DFT results

Formula, Symmetry, Theory, Remark, Energy by which the lowest direct gap exceeds the band gap with the DD-r2SCANH functional [eV]
Ba3Ir(CN)3, P63/m, DD-r²SCANH with spin-orbit coupling, -, 0.60
rhombohedral LaOF, -, DD-r²SCANH with spin-orbit coupling, -, 0.00
Sr3SbBO3, P63/mmc, DD-r²SCANH with spin-orbit coupling, -, 0.14
Ba2CaP2, Ibam, DD-r²SCANH with spin-orbit coupling, -, 0.00
SrO2, Immm, DD-r²SCANH with spin-orbit coupling, -, 0.14
Mg4ZnSe5, Cmc21, DD-r²SCANH with spin-orbit coupling, -, 0.00
Ag2Al2SeS3, C2, DD-r²SCANH with spin-orbit coupling, -, 0.01
NaH2As3O9, P-1, DD-r²SCANH with spin-orbit coupling, -, 0.01
Ca2In2O5, Ima2, DD-r²SCANH with spin-orbit coupling, -, 0.00
Na2CuP, Cmcm, DD-r²SCANH with spin-orbit coupling, -, 0.20
Cu2BeGeS4, I-4, DD-r²SCANH with spin-orbit coupling, -, 0.16
GaBP2, I-42d, DD-r²SCANH with spin-orbit coupling, -, 0.13
K2Cu2ZrTe4, Fmm2, DD-r²SCANH with spin-orbit coupling, -, 0.00
MgHgSeS, R3m, DD-r²SCANH with spin-orbit coupling, -, 0.00
PrCuS2, P2_1/c, DD-r²SCANH, 4f levels left out, 0.00
PbZrO3, Amm2, DD-r²SCANH with spin-orbit coupling, -, 0.31
Ca3Ga2Ge4O14, C2, DD-r²SCANH with spin-orbit coupling, -, 0.00
Mg2ZnO3, P-3m1, DD-r²SCANH with spin-orbit coupling, -, 0.12
Ca3Ge4, P63/m, DD-r²SCANH with spin-orbit coupling, -, 0.06
AgHg2AlSe4, I-42m, DD-r²SCANH with spin-orbit coupling, -, 0.00
KLi3SiO4, I4/m, DD-r²SCANH, -, 0.16
BaGa4O7, C2/c, DD-r²SCANH with spin-orbit coupling, -, 0.00
CsPaO3, Pm-3m, DD-r²SCANH with spin-orbit coupling, -, 0.40
RbGaTe2, I4/mcm, DD-r²SCANH with spin-orbit coupling, -, 0.59
KAgZrS3, P2_1/m, DD-r²SCANH with spin-orbit coupling, -, 0.10
SrCaYBiO6, P-1, DD-r²SCANH with spin-orbit coupling, -, 0.19
defect chalcopyrite ZnIn2Te4, -, DD-r²SCANH with spin-orbit coupling, -, 0.00
BaSrInNbO6, F-43m, DD-r²SCANH with spin-orbit coupling, -, 0.04
diopside (CaMgSi2O6), -, DD-r²SCANH, -, 0.00
rhombohedral WS2, -, DD-r²SCANH with spin-orbit coupling, -, 0.58
BaMg2Ga2N4, Cm, DD-r²SCANH with spin-orbit coupling, -, 0.00
AgIn5S8, F-43m, DD-r²SCANH with spin-orbit coupling, -, 0.05